DFT results

Q: What does r²SCAN give for Mn3Fe (Pmmm)?
A: The μ_Fe is 2.71 μ_B.